Computed values

[r2SCAN+rVV10] Cu(111) (clean surface), Cl atom (bonded to 3 Cu of the surface) of reacted SiHCl3 (split into Cl2HSi (on Cu) and Cl (on Cu)), θ = 1.14 nm⁻² (remark: other products may be lower): shortest bond length Cl-Cu (to the surface) = 2.34 Å, longest bond length Cl-Cu (to the surface) = 2.39 Å, height above the adsorbate-free surface's top heavy atom = 1.9 Å